At the HSE06 level, Zr4CN2O (space group Cmmm) shows a formation energy of -1.89 eV/atom. According to RPA@r2SCAN, MgLaInSiO6 (space group I-4, No. 82) (remark: doubtful: the cell and its end members may not have kept one structure) has an energy of mixing from MgLa2SiO6 and MgIn2SiO6 in the I4/m structure of 11.56 meV/atom. According to PBEsol, Ti6CSb2 (space group Fm-3m, No. 225) has a lowest optical phonon at the zone centre (negative if imaginary) of 101.1 cm⁻¹. According to PBEsol, a neutral Pd vacancy in PtPdSi (space group P4/nmm) (24-atom cell) has a density of states within about 0.4 eV of the Fermi level of 0.222 states/eV per atom. According to r2SCAN+rVV10, a (010)-oriented surface of PbCdOCl2 (space group P21/c, No. 14) (film thickness 6.0 Å) has an ionization energy of 7.07 eV. According to r²SCAN, the (001) surface of Rh2Zn (space group I4/mmm) (10.9 Å film) has a surface energy of 2.77 J/m2. According to r²SCAN, neutral Al on the Cu site in intermetallic TaCu2Al (space group P4/mmm, No. 123) (32-atom supercell, referenced to the pure elements) has a formation energy of -0.02 eV. At the optPBE-vdW level, Ti2GaN MAX phase shows a density of states within about 0.4 eV of the Fermi level of 0.463 states/eV per atom. At the r2SCAN+SOC level, the neutral N vacancy (site 6 of 6) in scandium gallium aluminum nitride Sc3GaAl2N6 (space group Pm, No. 6) (24-atom supercell, referenced to the pure elements) shows a formation energy of 3.91 eV. According to r²SCAN, substitutional C on the O site (next to 2 Mo and 1 Ni) in wolframite-type NiMoO4 (space group P2/c, No. 13) (1/32 substitution) (remark: not the ground state) has a net spin moment of the cell of 16 μB and a largest spin moment on one atom of 1.648 μB. At the PET-MAD-S 1.6 (machine-learned potential) level, Bi substituting for Sb in SbAsS3 (space group Pnma) (1 in 8) (remark: doubtful: it includes the strain energy of another functional's geometry) shows a substitution energy of -0.32 eV. At the r²SCAN level, MgPd2As (space group Pnma) shows a density of states within about 0.4 eV of the Fermi level of 0.315 states/eV per atom. According to LDA, a (010)-oriented surface of KNO2 (space group P21/c, No. 14) (film thickness 9.5 Å) (remark: doubtful: it includes the strain energy of another functional's geometry) has a surface energy of 0.27 J/m2. According to r2SCAN+SOC, the (010) surface of CaMg2Rh (space group Pnma) (7.8 Å film) has a density of states within about 0.2 eV of the Fermi level of 0.463 states/eV per atom. At the LDA level, V substituting for Bi (site 1 of 3) in nevskite (BiSe) (space group P-3m1) (1 in 18) (remark: doubtful: the moment doesn't fit the electron count, so bands are partly filled on this k-mesh) shows a net spin moment of the cell of 2.302 μB and a largest spin moment on one atom of 2.261 μB. According to HISS, a (010)-oriented surface of GaAlS2Se (space group Cm, No. 8) (film thickness 11.2 Å) has a calculated band gap of 3.32 eV. At the r2SCAN+D3(BJ) level, Hf3SSe3Te2 (space group P3m1, No. 156) shows a density of states within about 0.4 eV of the Fermi level of 0.170 states/eV per atom. At the PET-OMat-S (machine-learned potential) level, a neutral Ga-on-Ti antisite (6-fold site) in Ti5GaSb2 (space group I4/mcm) (32-atom cell, from the pure elements) shows a formation energy of 1.33 eV. At the MACE-MPA-0 (machine-learned potential) level, the strontium iridium oxide Sr4Ir2O9 (space group P-3m1, No. 164) shows a volume of 15.0 Å³/atom. At the r2SCAN+D3(BJ) level, the neutral Cu vacancy (next to 7 Ag and 5 Cu) in intermetallic Ag6Cu5Al (space group Amm2, No. 38) (36-atom supercell, referenced to the pure elements) shows a formation energy of 0.83 eV. At the HSE06 level, the strontium calcium yttrium oxide Sr3CaY2O6 (space group Cm, No. 8) shows a calculated band gap of 0.00 eV. According to PBEsol, a (001)-oriented surface of LiGaSi2O6 clinopyroxene (space group C2/c, No. 15) (film thickness 5.0 Å) has an electron affinity of 4.42 eV. According to r²SCAN, the (010) surface of Ta3Mo (space group P21/m) (6.9 Å film) has a surface energy of 2.75 J/m2. At the LDA level, intermetallic Sc6CuAuAl4 (space group I4/mmm, No. 139) (remark: doubtful: it includes the strain energy of another functional's geometry) shows a formation energy of -0.49 eV/atom.